First-principles data

- Ca2Al3Si5 in Pm: r²SCAN volume per atom 20.7 Å³ per atom
- cubic BaSrTiSnO6 in F-43m, no. 216: PBE0 volume per atom 12.9 Å³ per atom